Simulation summary

When interstitial Ti in 4H-silicon carbide (total magnetic moment 2 μB for q = +2 and 3 μB for q = +1) is calculated with DFT-HSE06 (remark: such energies were too low in their lab check), the vertical emission energy for radiative electron capture at charge state +2 is 0.91 eV, the vertical defect-to-conduction-band transition energy, initial charge +1 is 1.58 eV, the vertical emission energy for radiative hole capture at charge state +1 is 1.56 eV and the vertical photoionization energy for hole emission from charge state +2 is 2.23 eV.